DFT results

splitting of Ti(HI)(NH)I₃* into Ti(NH)I₃* + HI* on the mixed nitrogen/titanium-terminated TiN(100) surface
functional: harmonic transition-state theory on rev-vdW-DF2
remark: this method missed its lab check on barriers
log10 of the forward rate constant in s⁻¹ (200 °C): 12.5
log10 of the forward rate constant in s⁻¹ (300 °C): 12.6
log10 of the forward rate constant in s⁻¹ (400 °C): 12.6

the reaction SiBrCl3* → SiBrCl2* + Cl* on Si-terminated ZrSi2(021) (axes c < a < b)
functional: harmonic transition-state theory on rev-vdW-DF2
remark: this method missed its lab check on barriers; DFT didn't follow the whole path
log10 of the forward rate constant in s⁻¹ (200 °C): 10.1
log10 of the forward rate constant in s⁻¹ (300 °C): 10.5
log10 of the forward rate constant in s⁻¹ (400 °C): 10.8
log10 of the backward rate constant in s⁻¹ (300 °C, per site at unit coverages): -4.4
log10 of the reaction probability per collision from the gas (300 °C): -2.9

Ni(NO)* dissociation to Ni* + NO* over Al-terminated NiAl(100)
functional: harmonic transition-state theory on r2SCAN+rVV10//rev-vdW-DF2
remark: the same calculation in rev-vdW-DF2 missed its lab check on barriers
log10 of the forward rate constant in s⁻¹ (200 °C): 1.2
log10 of the forward rate constant in s⁻¹ (300 °C): 3.2
log10 of the forward rate constant in s⁻¹ (400 °C): 4.6
log10 of the backward rate constant in s⁻¹ (300 °C, per site at unit coverages): -7.3

the reaction CH3CH2I* → CH2CH2I* + H* on Mo(110) precovered with 3.6 PF3 per nm², 1.12 nm² cell
functional: harmonic transition-state theory on optB88-vdW//rev-vdW-DF2
remark: the same calculation in rev-vdW-DF2 missed its lab check on clean surfaces' barriers; the saddle is mainly another motion than the bond's breaking; further bonds break past the saddle
log10 of the forward rate constant in s⁻¹ (200 °C): 9.9
log10 of the forward rate constant in s⁻¹ (300 °C): 10.3
log10 of the forward rate constant in s⁻¹ (400 °C): 10.6
log10 of the backward rate constant in s⁻¹ (300 °C, per site at unit coverages): 7.9

splitting of Hf(NH₃)I₄* into HfI₄* + NH₃* on the mixed hafnium/nitrogen-terminated HfN(100) surface
functional: harmonic transition-state theory on rev-vdW-DF2
remark: this method missed its lab check on barriers; only an estimate, as no saddle converged
log10 of the forward rate constant in s⁻¹ (200 °C): 5.2
log10 of the forward rate constant in s⁻¹ (300 °C): 6.8
log10 of the forward rate constant in s⁻¹ (400 °C): 8.0
log10 of the backward rate constant in s⁻¹ (300 °C, per site at unit coverages): 5.8

HF(ads) → F(ads) + H(ads) on Mo₃Si(110) (Si termination) with 8.9 F nm⁻² preadsorbed, A = 1.35 nm²
functional: harmonic transition-state theory on RPBE//rev-vdW-DF2
remark: the surface itself rearranges
log10 of the forward rate constant in s⁻¹ (200 °C): 4.2
log10 of the forward rate constant in s⁻¹ (300 °C): 5.8
log10 of the forward rate constant in s⁻¹ (400 °C): 6.9
log10 of the backward rate constant in s⁻¹ (300 °C, per site at unit coverages): 1.8

SiCl(CH₃)₃* → SiCl(CH₃)₂* + CH₃* on W(110)
functional: harmonic transition-state theory on optB88-vdW//rev-vdW-DF2
remark: the same calculation in rev-vdW-DF2 missed its lab check on barriers; the path may rise further; a lower path, on which other bonds change too, may exist; only an estimate, as no saddle converged; further bonds break past the saddle
log10 of the forward rate constant in s⁻¹ (200 °C): 3.5
log10 of the forward rate constant in s⁻¹ (300 °C): 4.9
log10 of the forward rate constant in s⁻¹ (400 °C): 5.9
log10 of the backward rate constant in s⁻¹ (300 °C, per site at unit coverages): -3.3
log10 of the reaction probability per collision from the gas (300 °C): -4.8

surface reaction HCN_ads → CH_ads + N_ads on Ti₅Si₃(0001), Si/Ti termination
functional: harmonic transition-state theory on r2SCAN+rVV10//rev-vdW-DF2
remark: the same calculation in rev-vdW-DF2 missed its lab check on barriers; run without spin, with rev-vdW-DF2's change with spin added; the program warned about an electronic state
log10 of the forward rate constant in s⁻¹ (200 °C): -3.6
log10 of the forward rate constant in s⁻¹ (300 °C): -0.6
log10 of the forward rate constant in s⁻¹ (400 °C): 1.5
log10 of the reaction probability per collision from the gas (300 °C): 0.0

the reaction Ru(chd)* + O* → Ru* + cyclo[CH(O)CH2CH2CHCHCH]* on Ru(10-11), chd: 1,3-cyclohexadiene
functional: harmonic transition-state theory on rev-vdW-DF2
remark: this method missed its lab check on barriers; an adsorbate's ring lies on the surface, and has nearly left its metal; the saddle is only one stage's, and another may be higher; DFT didn't follow the whole path
log10 of the forward rate constant in s⁻¹ (200 °C, per site at unit coverages): -8.5
log10 of the forward rate constant in s⁻¹ (300 °C, per site at unit coverages): -4.9
log10 of the forward rate constant in s⁻¹ (400 °C, per site at unit coverages): -2.4

decomposition of adsorbed Al(CH₃CH(CH₂)CH₃)3 to Al(CH₃CH(CH₂)CH₃)2* + CH₃CH(CH₂)CH₃* on the Al-terminated RuAl(100) slab
functional: harmonic transition-state theory on optB88-vdW//rev-vdW-DF2
remark: the same calculation in rev-vdW-DF2 missed its lab check on barriers
log10 of the forward rate constant in s⁻¹ (200 °C): 6.9
log10 of the forward rate constant in s⁻¹ (300 °C): 8.1
log10 of the forward rate constant in s⁻¹ (400 °C): 8.9

Al(CH₃CH(CH₂)CH₃)3Cl* → Al(CH₃CH(CH₂)CH₃)2Cl* + CH₃CH(CH₂)CH₃* on the Al-terminated Ni₂Al₃(101̄1) surface
functional: harmonic transition-state theory on optB88-vdW//rev-vdW-DF2
remark: the same calculation in rev-vdW-DF2 missed its lab check on barriers; an earlier saddle may be higher
log10 of the forward rate constant in s⁻¹ (200 °C): 8.1
log10 of the forward rate constant in s⁻¹ (300 °C): 9.1
log10 of the forward rate constant in s⁻¹ (400 °C): 9.7
log10 of the backward rate constant in s⁻¹ (300 °C, per site at unit coverages): 0.6

elementary step Ni(CH₂CHCH₂)₂(ads) → Ni(CH₂CHCH₂)(CH₂CHCH)(ads) + H(ads) on Ni-terminated δ-Ni₂Si(100) (cell axes b < a < c) at Ni precoverage of 22.9 nm⁻², A = 1.05 nm²
functional: harmonic transition-state theory on optB88-vdW//rev-vdW-DF2
remark: the same calculation in rev-vdW-DF2 missed its lab check on clean surfaces' barriers; close to its periodic image, so may depend on the cell's size; an adsorbed state may be short-lived; the program warned about an electronic state; may be too fast, as any rise to the separated fragments isn't counted
log10 of the forward rate constant in s⁻¹ (200 °C): 8.4
log10 of the forward rate constant in s⁻¹ (300 °C): 9.2
log10 of the forward rate constant in s⁻¹ (400 °C): 9.7

HCl(ads) → Cl(ads) + H(ads) on NbSi₂(101̄2) (Si termination) with 5.2 Cl nm⁻² preadsorbed, A = 1.53 nm²
functional: harmonic transition-state theory on rev-vdW-DF2
remark: this method missed its lab check on clean surfaces' barriers
log10 of the forward rate constant in s⁻¹ (200 °C): 10.0
log10 of the forward rate constant in s⁻¹ (300 °C): 10.4
log10 of the forward rate constant in s⁻¹ (400 °C): 10.6
log10 of the backward rate constant in s⁻¹ (300 °C, per site at unit coverages): 2.2

the reaction SiF2CH3* → SiFCH3* + F* on Si-terminated tetragonal WSi2(112)
functional: harmonic transition-state theory on optB88-vdW//rev-vdW-DF2
remark: the same calculation in rev-vdW-DF2 missed its lab check on barriers; the surface itself rearranges; the barrier may be far too high, as the top wasn't joined to the reactant; no saddle, as the path falls straight to the products
log10 of the forward rate constant in s⁻¹ (200 °C): 7.2
log10 of the forward rate constant in s⁻¹ (300 °C): 8.0
log10 of the forward rate constant in s⁻¹ (400 °C): 8.6
log10 of the backward rate constant in s⁻¹ (300 °C, per site at unit coverages): 7.4

the reaction cyclo[C(CH2O)CHCHCHCH]* → cyclo[C(CHO)CHCHCHCH]* + H* on Rh(100)
functional: harmonic transition-state theory on rev-vdW-DF2
remark: this method missed its lab check on barriers
log10 of the forward rate constant in s⁻¹ (200 °C): 7.1
log10 of the forward rate constant in s⁻¹ (300 °C): 8.3
log10 of the forward rate constant in s⁻¹ (400 °C): 9.1
log10 of the backward rate constant in s⁻¹ (300 °C, per site at unit coverages): 4.5

CHCHCHCHCCH₂C* + O* → CHCCHCHCCH₂C* + OH* step on the (100) surface of Ir
functional: harmonic transition-state theory on r2SCAN+rVV10//rev-vdW-DF2
remark: the same calculation in rev-vdW-DF2 missed its lab check on barriers
log10 of the forward rate constant in s⁻¹ (200 °C, per site at unit coverages): -2.5
log10 of the forward rate constant in s⁻¹ (300 °C, per site at unit coverages): 0.3
log10 of the forward rate constant in s⁻¹ (400 °C, per site at unit coverages): 2.2
log10 of the backward rate constant in s⁻¹ (300 °C, per site at unit coverages): -5.1

reaction Al(C2H5)(Cp)* → Al(C2H5)* + (Cp)* on Al/Co-terminated CoAl(110)
functional: harmonic transition-state theory on RPBE//rev-vdW-DF2
remark: an adsorbate's ring lies on the surface, and has nearly left its metal
log10 of the forward rate constant in s⁻¹ (200 °C): 9.9
log10 of the forward rate constant in s⁻¹ (300 °C): 10.6
log10 of the forward rate constant in s⁻¹ (400 °C): 11.0

reaction Co(acac)2* → Co(CH3C(O)CHC(CH2)O)(acac)* + H* on Si-terminated CoSi2(111) precovered with 2.7 N(CH3)2 per nm², 1.49 nm² cell, acac: acetylacetonate
functional: harmonic transition-state theory on rev-vdW-DF2
remark: this method missed its lab check on clean surfaces' barriers; may be too fast, as any rise to the separated fragments isn't counted
log10 of the forward rate constant in s⁻¹ (200 °C): 4.6
log10 of the forward rate constant in s⁻¹ (300 °C): 5.9
log10 of the forward rate constant in s⁻¹ (400 °C): 6.8
log10 of the reaction probability per collision from the gas (300 °C, if the layer doesn't block it): -0.2

Ti(CH₃)Cl₃(ads) → Ti(CH₂)Cl₃(ads) + H(ads) on C54 TiSi₂(111) (Si termination, N(CH₃)₂ precoverage 3.7 nm⁻²), A = 1.36 nm²
functional: harmonic transition-state theory on RPBE//rev-vdW-DF2
remark: the barrier may be far too high, as the path may not begin at the reactant's lowest pose; may be too fast, as any rise to the separated fragments isn't counted
log10 of the forward rate constant in s⁻¹ (200 °C): -17.3
log10 of the forward rate constant in s⁻¹ (300 °C): -12.4
log10 of the forward rate constant in s⁻¹ (400 °C): -9.0
log10 of the reaction probability per collision from the gas (300 °C, if the layer doesn't block it): -29.3

SiHF₃(ads) → SiHF₂(ads) + F(ads) on the Pt(111) surface
functional: harmonic transition-state theory on r2SCAN+rVV10//rev-vdW-DF2
remark: the same calculation in rev-vdW-DF2 missed its lab check on barriers; it probably has a faster way to split; DFT didn't follow the whole path
log10 of the forward rate constant in s⁻¹ (200 °C): 1.3
log10 of the forward rate constant in s⁻¹ (300 °C): 3.1
log10 of the forward rate constant in s⁻¹ (400 °C): 4.3
log10 of the backward rate constant in s⁻¹ (300 °C, per site at unit coverages): 11.8
log10 of the reaction probability per collision from the gas (300 °C): -9.4

elementary step CH₂CH* → C₂H₂* + H* on the Al/Cu-terminated η2-CuAl(001) surface, with cell axes ordered b < c < a
functional: harmonic transition-state theory on rev-vdW-DF2
remark: this method missed its lab check on barriers
log10 of the forward rate constant in s⁻¹ (200 °C): 4.1
log10 of the forward rate constant in s⁻¹ (300 °C): 5.8
log10 of the forward rate constant in s⁻¹ (400 °C): 6.9
log10 of the backward rate constant in s⁻¹ (300 °C, per site at unit coverages): 6.3

Co(CO)₃(NO)* → Co(CO)₂(NO)* + CO* on Co/Si-terminated CoSi(100) with 13.7 Si/nm² preadsorbed, A = 1.17 nm²
functional: harmonic transition-state theory on r2SCAN+rVV10//rev-vdW-DF2
remark: the same calculation in rev-vdW-DF2 missed its lab check on clean surfaces' barriers; an adsorbed state may be short-lived; the slab's lower magnetic state isn't used; may be too fast, as any rise to the separated fragments isn't counted
log10 of the forward rate constant in s⁻¹ (200 °C): 7.4
log10 of the forward rate constant in s⁻¹ (300 °C): 8.5
log10 of the forward rate constant in s⁻¹ (400 °C): 9.3

the reaction SiH2I2* → SiHI2* + H* on Si-terminated PtSi(011) (axes b < a < c) precovered with 15.8 Si per nm², 1.58 nm² cell
functional: harmonic transition-state theory on RPBE//rev-vdW-DF2
remark: the search may have missed a lower arrangement of the layer; the reactant is unbound in this method, so this means little
log10 of the forward rate constant in s⁻¹ (200 °C): 7.5
log10 of the forward rate constant in s⁻¹ (300 °C): 8.3
log10 of the forward rate constant in s⁻¹ (400 °C): 9.0

the reaction CH3OH* → CH3* + OH* on Si-terminated Mo5Si3(110)
functional: harmonic transition-state theory on r2SCAN+rVV10//rev-vdW-DF2
remark: the same calculation in rev-vdW-DF2 missed its lab check on barriers; a structure isn't fully relaxed
log10 of the forward rate constant in s⁻¹ (200 °C): 5.4
log10 of the forward rate constant in s⁻¹ (300 °C): 6.9
log10 of the forward rate constant in s⁻¹ (400 °C): 7.9
log10 of the backward rate constant in s⁻¹ (300 °C, per site at unit coverages): -6.5
log10 of the reaction probability per collision from the gas (300 °C): -3.6